Simulation summary

scalar-relativistic r2SCAN run on an isolated pair of neutral C and Se atoms, lowest electronic state found, spin-unrestricted finished: net number of unpaired spins (0.4 Å apart) = 2, net number of unpaired spins (0.45 Å apart) = 2, net number of unpaired spins (0.5 Å apart) = 2, net number of unpaired spins (0.6 Å apart) = 2, net number of unpaired spins (0.7 Å apart) = 2, net number of unpaired spins (0.8 Å apart) = 0.00
scalar-relativistic LDA run on free pair of neutral aluminum and yttrium atoms, spin-polarized (unrestricted), lowest state found (remark: unlike r2SCAN's) finished: net number of unpaired spins (2.2 Å apart) = 4
scalar-relativistic r2SCAN run on free pair of neutral bromine and palladium atoms, spin-polarized (unrestricted), lowest state found finished: net number of unpaired spins (1.4 Å apart) = 1, net number of unpaired spins (1.5 Å apart) = 1, net number of unpaired spins (1.6 Å apart) = 1, net number of unpaired spins (1.8 Å apart) = 1, net number of unpaired spins (2 Å apart) = 1, net number of unpaired spins (2.2 Å apart) = 1
scalar-relativistic MP2 run on free pair of neutral vanadium and antimony atoms, spin-polarized (unrestricted), lowest state found (remark: unlike r2SCAN's) finished: net number of unpaired spins (1.2 Å apart) = 2, net number of unpaired spins (1.3 Å apart) = 0.00, net number of unpaired spins (1.8 Å apart) = 0.00
scalar-relativistic r2SCAN run on free pair of neutral carbon and indium atoms, spin-polarized (unrestricted), lowest state found finished: net number of unpaired spins (1 Å apart) = 1, net number of unpaired spins (1.1 Å apart) = 1, net number of unpaired spins (1.2 Å apart) = 1, net number of unpaired spins (1.3 Å apart) = 1, net number of unpaired spins (1.4 Å apart) = 1, net number of unpaired spins (1.5 Å apart) = 1
scalar-relativistic Hartree-Fock run on free pair of neutral phosphorus and krypton atoms, spin-polarized (unrestricted), lowest state found (remark: unlike r2SCAN's) finished: net number of unpaired spins (0.6 Å apart) = 5
scalar-relativistic MP2 run on free pair of neutral sulfur and cobalt atoms, spin-polarized (unrestricted), lowest state found (remark: less sure, as one determinant describes the pair poorly; unlike r2SCAN's) finished: net number of unpaired spins (0.35 Å apart) = 3, net number of unpaired spins (1.8 Å apart) = 1
scalar-relativistic r2SCAN run on free pair of neutral rhodium and tantalum atoms, spin-polarized (unrestricted), lowest state found (remark: spin-contaminated, so the true ground state's may differ) finished: net number of unpaired spins (0.4 Å apart) = 0.00, net number of unpaired spins (0.8 Å apart) = 2, net number of unpaired spins (1.2 Å apart) = 0.00
scalar-relativistic PBE0 run on free pair of neutral phosphorus and nickel atoms, spin-polarized (unrestricted), lowest state found (remark: unlike r2SCAN's) finished: net number of unpaired spins (0.35 Å apart) = 3, net number of unpaired spins (0.8 Å apart) = 1, net number of unpaired spins (1.4 Å apart) = 3, net number of unpaired spins (1.8 Å apart) = 3
scalar-relativistic r2SCAN run on free pair of neutral mercury and lead atoms, spin-polarized (unrestricted), lowest state found finished: net number of unpaired spins (1.1 Å apart) = 0.00, net number of unpaired spins (1.2 Å apart) = 0.00, net number of unpaired spins (1.3 Å apart) = 2, net number of unpaired spins (1.4 Å apart) = 2, net number of unpaired spins (1.5 Å apart) = 2, net number of unpaired spins (1.6 Å apart) = 2
scalar-relativistic MP2 run on free pair of neutral ruthenium and mercury atoms, spin-polarized (unrestricted), lowest state found (remark: unlike r2SCAN's) finished: net number of unpaired spins (1.3 Å apart) = 0.00, net number of unpaired spins (1.4 Å apart) = 0.00, net number of unpaired spins (1.5 Å apart) = 0.00, net number of unpaired spins (1.6 Å apart) = 0.00, net number of unpaired spins (2.2 Å apart) = 2
scalar-relativistic r2SCAN run on free pair of neutral selenium and hafnium atoms, spin-polarized (unrestricted), lowest state found finished: net number of unpaired spins (0.8 Å apart) = 0.00, net number of unpaired spins (0.9 Å apart) = 2, net number of unpaired spins (1 Å apart) = 2, net number of unpaired spins (1.1 Å apart) = 2, net number of unpaired spins (1.3 Å apart) = 4, net number of unpaired spins (1.4 Å apart) = 2
scalar-relativistic r2SCAN run on free pair of neutral hydrogen and selenium atoms, spin-polarized (unrestricted), lowest state found finished: net number of unpaired spins (0.05 Å apart) = 1, net number of unpaired spins (0.07 Å apart) = 1, net number of unpaired spins (0.1 Å apart) = 1, net number of unpaired spins (0.125 Å apart) = 1, net number of unpaired spins (0.15 Å apart) = 1, net number of unpaired spins (0.2 Å apart) = 1
scalar-relativistic r2SCAN run on an isolated pair of neutral Ge and La atoms, lowest electronic state found, spin-unrestricted finished: net number of unpaired spins (0.7 Å apart) = 5, net number of unpaired spins (0.8 Å apart) = 1, net number of unpaired spins (0.9 Å apart) = 1, net number of unpaired spins (1 Å apart) = 1, net number of unpaired spins (1.1 Å apart) = 1, net number of unpaired spins (1.2 Å apart) = 1
scalar-relativistic LDA run on free pair of neutral silicon and lead atoms, spin-polarized (unrestricted), lowest state found (remark: unlike r2SCAN's) finished: net number of unpaired spins (0.35 Å apart) = 0.00, net number of unpaired spins (0.4 Å apart) = 0.00, net number of unpaired spins (0.45 Å apart) = 0.00, net number of unpaired spins (0.5 Å apart) = 0.00, net number of unpaired spins (0.6 Å apart) = 0.00, net number of unpaired spins (2 Å apart) = 0.00
scalar-relativistic r2SCAN run on free pair of neutral calcium and yttrium atoms, spin-polarized (unrestricted), lowest state found finished: net number of unpaired spins (0.6 Å apart) = 3, net number of unpaired spins (0.7 Å apart) = 3, net number of unpaired spins (0.8 Å apart) = 3, net number of unpaired spins (0.9 Å apart) = 3, net number of unpaired spins (1 Å apart) = 3, net number of unpaired spins (1.1 Å apart) = 5
scalar-relativistic r2SCAN run on an isolated pair of neutral Ar and Ta atoms, lowest electronic state found, spin-unrestricted finished: net number of unpaired spins (2.2 Å apart) = 5, net number of unpaired spins (2.4 Å apart) = 3, net number of unpaired spins (2.6 Å apart) = 3, net number of unpaired spins (2.8 Å apart) = 3, net number of unpaired spins (3 Å apart) = 3, net number of unpaired spins (3.25 Å apart) = 3
scalar-relativistic MP2 run on free pair of neutral bromine and yttrium atoms, spin-polarized (unrestricted), lowest state found (remark: unlike r2SCAN's) finished: net number of unpaired spins (1 Å apart) = 0.00, net number of unpaired spins (1.4 Å apart) = 0.00
scalar-relativistic r2SCAN run on an isolated pair of neutral Ar and Cr atoms, lowest electronic state found, spin-unrestricted finished: net number of unpaired spins (0.2 Å apart) = 0.00, net number of unpaired spins (0.25 Å apart) = 2, net number of unpaired spins (0.3 Å apart) = 2, net number of unpaired spins (0.35 Å apart) = 2, net number of unpaired spins (0.4 Å apart) = 0.00, net number of unpaired spins (0.45 Å apart) = 0.00
scalar-relativistic Hartree-Fock run on free pair of neutral oxygen and selenium atoms, spin-polarized (unrestricted), lowest state found (remark: unlike r2SCAN's) finished: net number of unpaired spins (0.15 Å apart) = 2, net number of unpaired spins (0.2 Å apart) = 2, net number of unpaired spins (0.25 Å apart) = 2, net number of unpaired spins (0.5 Å apart) = 2
scalar-relativistic PBE0 run on free pair of neutral magnesium and phosphorus atoms, spin-polarized (unrestricted), lowest state found (remark: unlike r2SCAN's) finished: net number of unpaired spins (0.15 Å apart) = 1, net number of unpaired spins (2.2 Å apart) = 3
scalar-relativistic r2SCAN run on free pair of neutral manganese and osmium atoms, spin-polarized (unrestricted), lowest state found finished: net number of unpaired spins (0.7 Å apart) = 3, net number of unpaired spins (0.8 Å apart) = 3, net number of unpaired spins (0.9 Å apart) = 3, net number of unpaired spins (1 Å apart) = 3, net number of unpaired spins (1.1 Å apart) = 3, net number of unpaired spins (1.2 Å apart) = 3
scalar-relativistic r2SCAN run on free pair of neutral platinum and gold atoms, spin-polarized (unrestricted), lowest state found finished: net number of unpaired spins (0.5 Å apart) = 1, net number of unpaired spins (0.6 Å apart) = 1, net number of unpaired spins (0.7 Å apart) = 1, net number of unpaired spins (0.8 Å apart) = 1, net number of unpaired spins (0.9 Å apart) = 1, net number of unpaired spins (1 Å apart) = 1
scalar-relativistic Hartree-Fock run on free pair of neutral chromium and iodine atoms, spin-polarized (unrestricted), lowest state found (remark: unlike r2SCAN's) finished: net number of unpaired spins (0.35 Å apart) = 3, net number of unpaired spins (0.8 Å apart) = 3, net number of unpaired spins (1.1 Å apart) = 5, net number of unpaired spins (1.2 Å apart) = 5